Simulation summary

## TaSi2 (P6222), S trapped at a vacancy of Ta
r²SCAN results
remark: not checked against measurements
log₁₀ cv for 50% S trapping at 100 °C (cv in vacancies per host atom): -52.3
log₁₀ cv for 50% S trapping at 400 °C (cv in vacancies per host atom): -29.3
log₁₀ cv for 50% S trapping at 800 °C (cv in vacancies per host atom): -18.6

## MoSi2 (I4/mmm), bound S–vacancy pair, with the vacancy on the Mo site,
r²SCAN results
remark: not checked against measurements
log₁₀ cv for 50% S trapping at 100 °C (cv in vacancies per host atom): -65.0
log₁₀ cv for 50% S trapping at 400 °C (cv in vacancies per host atom): -36.3
log₁₀ cv for 50% S trapping at 800 °C (cv in vacancies per host atom): -22.9

## IrO2 (P42/mnm), bound S–vacancy pair, with the vacancy on the Ir site,
r²SCAN results
remark: not checked against measurements
log₁₀ cv for 50% S trapping at 100 °C (cv in vacancies per host atom): -71.9
log₁₀ cv for 50% S trapping at 400 °C (cv in vacancies per host atom): -40.2
log₁₀ cv for 50% S trapping at 800 °C (cv in vacancies per host atom): -25.5

## TiSi2 (Cmcm), bound S–vacancy pair, with the vacancy on the Si site,, energetically preferred site on the Si sublattice
r²SCAN results
remark: not checked against measurements; includes the vacancy's move to another kind of site
log₁₀ cv for 50% S trapping at 100 °C (cv in vacancies per host atom): -64.2
log₁₀ cv for 50% S trapping at 400 °C (cv in vacancies per host atom): -35.8
log₁₀ cv for 50% S trapping at 800 °C (cv in vacancies per host atom): -22.6

## Ni3Al (Pm-3m), bound S–vacancy pair, with the vacancy on the Ni site,
PBEsol on rescaled r2SCAN geometries results
remark: not checked against measurements; run without spin, though r2SCAN would give the crystal moments
log₁₀ cv for 50% S trapping at 100 °C (cv in vacancies per host atom): -36.3
log₁₀ cv for 50% S trapping at 400 °C (cv in vacancies per host atom): -21.0
log₁₀ cv for 50% S trapping at 800 °C (cv in vacancies per host atom): -14.0